Calculated properties

At the LAK level, orthorhombic LaCuGe<sub>2</sub> (space group Cmcm, No. 63) (r2SCAN-relaxed structure, c < a < b) shows a mean Fermi velocity of 6.84 ×10⁵ m/s.